Computed values

Compound; Symmetry; System; Method; Result; experiment
HfAuNiCu; Pmmm, no. 47; -; r²SCAN+rVV10; "mean density of states in a window of roughly ±0.2 eV centred on E_F 0.961 states/eV per atom; avg. Fermi velocity v_F 2.824 10⁵ m/s"; -
SrPbSSe; P4/mmm, no. 123; -; vdW-DF; calculated energy band gap 1.27 eV; -
VIrCo; P63/mmc, no. 194; +0.75% biaxial strain in the (0001) plane; SG4; volume per atom 12.3 Å3/atom; -
SrSi2; P-3m1, no. 164; -; r²SCAN; bulk modulus K 60 GPa; SrSi2 (SrSi2 type, P4332): bulk modulus 50.3 GPa